Calculated properties

zinc-blende Ge₀.₅Si₀.₅, Ce_Si center; DFT-r2SCAN; distance from the Ce atom to its nearest neighbour, Ge (charge +1): 2.72 Å; displacement of the Ce atom from the lattice site (charge +1): 1.15 Å; distance from the Ce atom to its nearest neighbour, Ge (charge -1): 2.78 Å; displacement of the Ce atom from the lattice site (charge -1): 1.14 Å
the aqueous cleavage of the Ga-N bond of Ga(OH)2(H2O)-NHGa(OH)2(H2O) (a cluster model of GaN) by H2PO4⁻, 3 further explicit waters, etchant at 1 mol/L, a path on which the metal first binds the new group; ωB97M-V/SMD//B3LYP-D4 (remark: this method missed its lab check; the change with temperature is unreliable; the metal has fewer neighbors than in many solids, so may react far more easily than its film; the metal may hold too few waters; ωB97M-V's barriers on metals are below measured ones; forms with a further bridge, which can be much lower, were left out); Gibbs energy barrier at 80 °C (largest rise from the reactants or any minimum reached first): 58.4 kJ/mol; log10 of the Eyring rate per bond in s⁻¹ (80 °C, 1 mol/L of etchant): 4.2; Gibbs energy barrier at 160 °C (largest rise from the reactants or any minimum reached first): 60.5 kJ/mol; log10 of the Eyring rate per bond in s⁻¹ (160 °C, 1 mol/L of etchant): 5.7
the aqueous cleavage of the Si-Si bond of SiHF2-SiH3 (a cluster model of silicon) by HF2⁻, 3 further explicit waters, etchant at 1 mol/L, associative path; r2SCAN-D4/SMD//B3LYP-D4 (remark: this method missed its lab check); Gibbs energy of the reactant complex relative to the separated reactants (25 °C): 14.3 kJ/mol; Gibbs energy of the first transition state relative to the separated reactants (Si-F forms, 25 °C): 16.3 kJ/mol; Gibbs energy of the first intermediate relative to the separated reactants (adduct, 25 °C): -9.1 kJ/mol; Gibbs energy of the second transition state relative to the separated reactants (Si-F forms and H transfer, 25 °C): 20.4 kJ/mol; Gibbs energy of the second intermediate relative to the separated reactants (adduct, 25 °C): 18.0 kJ/mol; Gibbs energy of the third transition state relative to the separated reactants (Si-Si breaks, 25 °C): 47.0 kJ/mol
decomposition of adsorbed Al(CH₃)Br to adsorbed AlBr and adsorbed CH₃ on the Mo(321) surface; rev-vdW-DF2 (remark: this method missed its lab check; further bonds break past the saddle); activation barrier from the adsorbed reactant: 0.06 eV
H-capped silicon (100)-(2×1) surface, one H on each atom of the dimers, butanal adsorbed, 10 Pa gas pressure, 1.18 nm² cell; transition-state theory on HSE06-D3(BJ)//r2SCAN+rVV10 (remark: not checked against measurements); log10 of the equilibrium fractional coverage by the intact molecule, ignoring reactions (250 °C): -9.1
bare bixbyite In2O3(111), surface O atom (bonded to 3 In, and to Si of the adsorbate; 0.1 Å above the adsorbate-free surface's top heavy atom) beside the adsorbed product of the step SiMe3(NMe2) → SiMe3* + NMe2*, coverage 0.56 per nm²; HSE06 ΔSCF on r2SCAN+rVV10 geometries (remark: its lab check passed, but had no case like this; the product may have lower forms); core-level O 1s binding energy (from the vacuum level of the adsorbate-free surface, calibrated to one measured line): 536.08 eV; core-level O 1s binding-energy shift (relative to the substrate's own line): 1.18 eV
β-Si3N4(0001) with 6.0 NH2 and 6.0 NH per nm², band of the rock of NH2 bonded to Si (mixed with the bend of NH bonded to two Si; 7 modes per cell) at the reacting site before the step N-MoF5* + N2H4 → N-MoF4(NHNH2)* + HF (earlier: MoF6 binds at N-H and loses F as HF; one surface proton had also moved), 1.5 nm² cell; DFT-PBEsol (remark: not checked against measurements; less sure, as it couples to atoms that were held; rough, from few k-points); infrared intensity (per cell, summed over both in-plane directions): 560 km/mol
bare a-InGaZnO₄, N atom (bonded to H and 2 Si, and to Ga of the surface; donating an H bond to O) of intact adsorbed SiMe3(NHSiMe3), adsorbed at an areal density of 0.86/nm²; r2SCAN+rVV10 (remark: one small patch, and a learned potential made the glass; a bond of the surface opens); bond length N-H: 1.05 Å; shortest bond length N-Si: 1.83 Å; longest bond length N-Si: 1.84 Å; bond length N-Ga (to the surface): 1.99 Å; hydrogen-bond length from H to its acceptor (donated to O): 1.85 Å; height above the adsorbate-free surface's top heavy atom: 0.1 Å
gas-phase dissociative electron attachment e⁻ + YCl2(SMe) → YCl(SMe)⁻ + Cl; PBE0-D3(BJ)//ωB97X-D3(BJ) (remark: not checked against measurements); thermochemical threshold energy at 0 K: 4.12 eV
Ru(CH2CHCHCH)(PhEt) adsorbed on Ru(10-15), PhEt: ethylbenzene; optB88-vdW//rev-vdW-DF2 (remark: the same calculation in rev-vdW-DF2 missed its lab check); formation energy (against Ru(s), CH4(g) and H2(g)): 7.74 eV
TiN (Fm-3m), (5 -1 1) surface, unreconstructed, vicinal to (100), second lowest-energy edge termination in PBEsol at midway chemical potentials, whose least coordinated atom is Ti with 3 neighbours, with 0.5 fewer N atoms per period than the crystal and its terraces would have; LDA on rescaled PBEsol geometries (remark: not checked against measurements); work function: 3.5 eV
gas-phase dissociative ionization e⁻ + Ir(C5Me5)(CO)2 → Ir(C5Me5)(CO) + CO⁺ + 2 e⁻; ωB97M-V//ωB97X-D3(BJ) (remark: not checked against measurements; a ground state's spin is unsure); thermochemical threshold energy at 0 K: 16.98 eV
gaseous ZnH(tBu), name: (tert-butyl)hydridozinc; CCSD(T)//ωB97X-D3(BJ) (remark: not checked against measurements); vertical ionization energy: 8.73 eV; adiabatic ionization energy: 8.12 eV
a-SiO₂ (4.1 OH/nm²), band of the skeletal bend at CH bonded to two C (mixed with the C-C stretch of CH bonded to two C; skeletal bend at C bonded to two C and Si; the highest in wavenumber of 3 such; one mode per cell) at the reacting site after the step O-H* + SiPh(OMe)3 → O-SiPh(OMe)2* + MeOH, simulation cell of 1.5 nm²; DFT-PBEsol (remark: not checked against measurements; one small patch, and a learned potential made the glass; the product may have lower forms; rough, from few k-points); infrared intensity (per cell, summed over both in-plane directions): 24 km/mol
aluminum on Si sites in the tetragonal WSi₂(110) / Ti-terminated TiN(111) coincidence interface, most energetically favourable site, 1 impurity atom per 0.71 nm², cell matching 4:9, misorientation 0.2°, strain on TiN 1.2%/0.4%; DFT-r2SCAN (remark: an idealized interface, with no sites tried inside the TiN); Voronoi volume of the Al solute: 14.6 Å³
bare Ir(111) slab, Pt atom (in C9H15Pt; bonded to 8 C) of the adsorbed product of the step Pt(MeCp)Me3 → C9H15Pt* + H* (Pt(MeCp)Me3 dissociates at a C-H bond of the ring's methyl), adsorbed at an areal density of 0.98/nm²; PBEsol ΔSCF on r2SCAN+rVV10 geometries (remark: its lab check passed, but had no case like this; its calibration, in a metal, may not carry over; the product may have lower forms; a charge-transfer final state, so the main line may lie higher; less sure for a transition metal in a compound); core-level Pt 4f7/2 binding energy (from the Fermi level, calibrated to one measured line): 72.99 eV